YZrRu<sub>2</sub> (P4/mmm) | r2SCAN meta-GGA | σ<sub>abs</sub>/V for a small spherical nanoparticle in water at λ = 400–700 nm: 13 μm²/μm³ | σ<sub>abs</sub>/V for a small spherical nanoparticle in water at λ = 700–1350 nm: 6.6 μm²/μm³
Li<sub>3</sub>BaReN<sub>3</sub> (R-3) | r2SCAN shifted to the HSE06 gap | theoretical onset–gap separation (E<sub>onset</sub> − E<sub>gap</sub>): 0.12 eV | E<sub>onset</sub> (direct absorption, α = 10/μm): 1.58 eV | α at 589 nm (direct transitions only): 23 per μm | limiting efficiency of a 0.5-micrometre-thick solar cell based on the direct absorption spectrum: 27.9 %
Pd<sub>2</sub>AuAs (Cmcm) | r2SCAN meta-GGA | first-neighbor distance r(Pd–As): 2.48 angstrom | first-neighbor distance r(Au–As): 2.87 angstrom
La4Ge2N (Cmce) | r2SCAN meta-GGA | volume: 28 Å^3/atom
La<sub>2</sub>AgC (Cmcm) | r2SCAN meta-GGA | theoretical VBM–CBM gap: 0.0 eV
Tc2O7 (Pbca) | HSE06 hybrid DFT | theoretical VBM–CBM gap: 4.0 eV
Sr<sub>2</sub>LuNbO<sub>6</sub> double perovskite | r2SCAN meta-GGA | Lu 5d orbital occupancy per atom: 1.3 | VBM-referenced center of mass of the occupied Lu 5d partial DOS: -2.43 eV | Lu 4f orbital occupancy per atom: 14 | VBM-referenced center of mass of the occupied Lu 4f partial DOS: -1.28 eV | Nb 4d orbital occupancy per atom: 2.5 | VBM-referenced center of mass of the occupied Nb 4d partial DOS: -3.40 eV
Ag<sub>2</sub>AsS<sub>2</sub> (C2/m) | r2SCAN meta-GGA | bulk elastic modulus: 47 GPa
SrPd<sub>7</sub>Sn<sub>2</sub>P<sub>2</sub> (C2/m) | r2SCAN meta-GGA | imaginary dielectric function ε<sub>2</sub> (interband only) at 3 eV: 9.6 | imaginary dielectric function ε<sub>2</sub> (interband only) at 5 eV: 6.0
BaCa<sub>2</sub>Se<sub>3</sub> (P-3m1) | r2SCAN+rVV10 | elastic modulus c<sub>11</sub>: 84.0 GPa | elastic modulus c<sub>12</sub>: 25.8 GPa | elastic modulus c<sub>13</sub>: 33.1 GPa | elastic modulus c<sub>33</sub>: 83.7 GPa | elastic modulus c<sub>44</sub>: 39.2 GPa | elastic modulus c<sub>14</sub>: 10.4 GPa
TaV<sub>2</sub>Pt (P4<sub>2</sub>/mmc) | r2SCAN meta-GGA | mean atoms-in-molecules (AIM) charge on Ta: 0.74 e | mean atoms-in-molecules (AIM) charge on V: 0.76 e | mean atoms-in-molecules (AIM) charge on Pt: -2.26 e
AuZn<sub>6</sub>Ga (P-1) | r2SCAN meta-GGA | E<sub>f</sub>: 0.0 eV per atom
K<sub>2</sub>BaNb<sub>2</sub>O<sub>7</sub> (I4/mmm) | r2SCAN meta-GGA | ΔE(VB1–VB2): 0.00 eV
Ge₂HoRu₂ (I4/mmm) | r2SCAN meta-GGA | color coordinate L*: 72 | CIE 1976 a* coordinate: 1 | yellowness (b*): 3 | chroma in the CIE L*a*b* colour space: 4
Rb<sub>2</sub>BaSrCl<sub>6</sub> (P2<sub>1</sub>/c) | r2SCAN+rVV10 | first-neighbor distance r(Sr–Cl): 2.87 angstrom | first-neighbor distance r(Ba–Cl): 3.03 angstrom | first-neighbor distance r(Rb–Cl): 3.24 angstrom
Ga(SH)S (Pna2<sub>1</sub>) | r2SCAN meta-GGA | gallium electric field gradient (V<sub>zz</sub>): -6.58 ×10²¹ V/m² | electric field gradient asymmetry η at the gallium nucleus: 0.72 | magnitude of e²qQ/h at the Ga site: 27.2 MHz | highest ν<sub>NQR</sub>(Ga): 14.7 MHz | hydrogen electric field gradient (V<sub>zz</sub>): 1.90 ×10²¹ V/m² | electric field gradient asymmetry η at the hydrogen nucleus: 0.04